Simulation summary

Q: What does r²SCAN give for the Mn-H pair (Mn on Ru's site and interstitial H) in Ru (space group P63/mmc) (96-site supercell, 3.30 Å apart, sharing 3 host neighbours, H beside 6 Ru)?
A: The shortest hydrogen-ruthenium distance is 1.92 Å.